| Formula | Space group | Case | Theory | Result |
|---|---|---|---|---|
| triclinic GeHf₃O₈ | P-1 | - | r²SCAN | average volume per atom 11.0 Å³ per atom |
| hexagonal CsO₂Sc | P6₃/mmc | (10-12) surface | r²SCAN | surface energy 0.30 J m⁻² |
| monoclinic C₁₂Hf₂₃MgN₁₂ | Pm | - | r²SCAN | average volume per atom 12.0 Å³ per atom |
| orthorhombic CaCl₄Cs₂ | Pbam | - | r²SCAN | formation energy per atom -2.47 eV atom⁻¹ |